## rhombohedral FeMg2BiO6 in R3
r2SCAN+U results
largest local moment: 3.96 Bohr magnetons
saturation magnetic polarisation J_s: 0.00 T
energy change from FM to the most stable non-FM ordering: -1 meV per magnetic atom

## chalcopyrite InAgSe2 in I-42d
r2SCAN+rVV10 results
enthalpy of formation: -0.5 eV per atom
expt.: formation enthalpy = -241.8 kJ/mol